Simulation summary

Cl-loss channel forming ZrH⁻ in DEA to gaseous ZrHCl
functional: B2GP-PLYP-D3(BJ)//ωB97X-D3(BJ)
remark: not checked against measurements; spin-contaminated
thermodynamic energy threshold E_thr at 0 K: 4.62 eV

gas-phase ion-pair formation e⁻ + BH2(OEt) → BH2⁻ + OEt⁺ (rearranged) + e⁻
functional: ωB97M-V//ωB97X-D3(BJ)
remark: not checked against measurements; a ground state's spin is unsure
thermodynamic energy threshold E_thr at 0 K: 12.00 eV

amorphous In-Ga oxide (In:Ga = 1:1), O atom (neighbours Ga at 1.89 Å (which has 4 O), In at 2.05 Å (4 O), In at 2.10 Å (5 O); 2.53 Å from the defect) at an O vacancy (charge +2; the missing O was bonded to 3 In and 1 Ga; nearest metals In at 2.2 Å, Ga at 2.3 Å, In at 2.5 Å, In at 2.6 Å and Ga at 3.8 Å)
functional: LAK ΔSCF on r2SCAN geometries
remark: not checked against measurements; a learned potential made the glass; without the cell's charged background, about 0.2 eV higher per unit of positive charge
O 1s chemical shift in binding energy, referenced to the average of all O sites in the defect-free film: 0.95 eV

gaseous Ir(CO)(PMe3), name: carbonyl(trimethylphosphine)iridium
functional: ωB97X-D3(BJ)
zero-point vibrational energy: 3.359 eV

N-precovered Rh(111) (4.0 N per nm²) with adsorbed CF3CO, 1.01 nm² cell
functional: rev-vdW-DF2
q_Bader(ads): -0.44 e
Δφ on adsorption: 0.26 eV
highest harmonic wavenumber of the adsorbate: 1288 cm^-1

isolated neutral Cl–Au diatomic system, lowest electronic state found, spin-unrestricted
functional: scalar-relativistic r2SCAN
mean-square total spin ⟨S²⟩ at a distance of 0.3 Å: 0.00
mean-square total spin ⟨S²⟩ at a distance of 0.35 Å: 0.00
mean-square total spin ⟨S²⟩ at a distance of 0.4 Å: 0.00
mean-square total spin ⟨S²⟩ at a distance of 0.45 Å: 0.00
mean-square total spin ⟨S²⟩ at a distance of 0.5 Å: 0.00
mean-square total spin ⟨S²⟩ at a distance of 0.6 Å: 0.00

N2H4 adsorbed on bare θ-TaN(0001), ending in Ta, coverage 1.12 per nm², intact
functional: RPBE
remark: the same calculation in r2SCAN+rVV10 missed its lab check; the surface is metastable, as it has a lower form; at best metastable, as a reacted form is lower in r2SCAN+rVV10
adsorption energy, defined as E(adsorbate/surface) − E(surface) − E(free adsorbate): -1.12 eV

bare (100) face of TiN, reaction SiMe2(NMe2)2 → C6H17N2Si* + H* (by C-H scission, with the H going to the surface's N; SiMe2(NMe2)2 = bis(dimethylamino)dimethylsilane), 1.16 nm² cell, gas at 10 Pa
functional: transition-state theory on rev-vdW-DF2//r2SCAN+rVV10
remark: this method missed its lab check on sticking probabilities; with estimated vibrations
log10 of the forward rate constant from the adsorbed state (s⁻¹) at 250 °C: -0.6

YRh2B2C [I4/mmm, #139], r2SCAN structure
functional: DFT-HSE06
ballistic conductance per unit area across the (001) plane: 0.493 ×10¹⁵ S/m²
ballistic conductance per unit area across the (100) plane: 0.506 ×10¹⁵ S/m²
ballistic conductance per unit area across the (110) plane: 0.533 ×10¹⁵ S/m²
ballistic conductance per unit area across the (101) plane: 0.499 ×10¹⁵ S/m²
ballistic conductance per unit area across the (111) plane: 0.525 ×10¹⁵ S/m²

amorphous InGaZnO4 with no adsorbates or capping groups, etch step CF4(g) → CF3 (on 1 O) + F (on 1 Ga and 1 Zn) (CF4 breaking its C-F bond), 1.16 nm² cell
functional: transition-state theory on HSE06-D3(BJ)//r2SCAN+rVV10
remark: not checked against measurements; one patch of a glass that a learned potential made
log₁₀[r(1 Torr, 25 °C)/s⁻¹] for reaction from the gas phase (r per free site): -35.0
log₁₀[r(1 Torr, 250 °C)/s⁻¹] for reaction from the gas phase (r per free site): -19.0
log₁₀[r(1 Torr, 600 °C)/s⁻¹] for reaction from the gas phase (r per free site): -10.2
log10 of the rate constant in s⁻¹ for passage from the adsorbed state through the TS at 25 °C: -28.9
log10 of the rate constant in s⁻¹ for passage from the adsorbed state through the TS at 250 °C: -11.3
log10 of the rate constant in s⁻¹ for passage from the adsorbed state through the TS at 600 °C: -1.9

baddeleyite (ZrO2), calcium incorporated on the zirconium sublattice, in its lowest form at each charge
functional: DD-r2SCAN
remark: not checked against measurements
lowest diagonal component of the elastic dipole tensor in its principal axes, for charge state -2 and a Fermi level at the valence band edge (positive if it swells the crystal): 6.0 eV
middle eigenvalue of the elastic dipole tensor, charge state -2, E_F at the valence band maximum (positive for lattice expansion): 9.6 eV
largest principal elastic dipole component, q = -2, Fermi level referenced to and set at the VBM (positive sign for lattice dilation): 17.4 eV

an O vacancy near the interface of HfO2/SiO2 on Si(001), 1.6 Å into the amorphous HfO2 from interface 2, the first interface of SiO2 with HfO2, at a site bonded to 3 Hf
functional: DFT-r2SCAN
remark: one site in one model; one charge is only metastable; the glass itself may hold the carrier; the defect moves or rebonds away from this site; the same calculation in HSE06 missed its lab check
thermodynamic charge-state transition energy (+1/0) from the top of the silicon valence band: 1.07 eV
thermodynamic charge-state transition energy (0/-1) from the top of the silicon valence band: 1.66 eV

gaseous VMe3, name: trimethylvanadium
functional: ωB97M-V without VV10//ωB97X-D3(BJ)
μ: 0.39 D

zinc-blende InP [F-43m, #216], selenium incorporated on the phosphorus sublattice, charge +1, no free-carrier scattering
functional: PBEsol (partly with r2SCAN force constants) + T-matrix and Boltzmann transport
remark: the same calculation in r2SCAN missed its lab check on dopants that give free carriers; the defect's scattering is probably a little low
defect concentration at which κ_latt(300 K) is 10% below its defect-free value: 7.3e+18 per cm³
defect concentration at which κ_latt(300 K) is 50% below its defect-free value: 1.6e+20 per cm³

tBuSH adsorbed on bare Cu(111), coverage 1.14 per nm², intact
functional: r2SCAN+rVV10
remark: this method missed its lab check
adsorption energy, defined as E(adsorbate/surface) − E(surface) − E(free adsorbate): -1.02 eV

isolated neutral Sc–Zr diatomic system, lowest electronic state found, spin-unrestricted
functional: scalar-relativistic r2SCAN
twice the total spin projection (2S_z) at 0.6 Å: 1
twice the total spin projection (2S_z) at 0.7 Å: 1
twice the total spin projection (2S_z) at 0.8 Å: 1
twice the total spin projection (2S_z) at 0.9 Å: 1
twice the total spin projection (2S_z) at 1 Å: 3
twice the total spin projection (2S_z) at 1.1 Å: 3